First-principles data

compound, symmetry, method, calculated min. direct gap [eV], calculated band-gap energy (incl. SOC) [eV]
orthorhombic CsFO2Se, Pnma, HSE06 hybrid DFT, 4.09, 4.09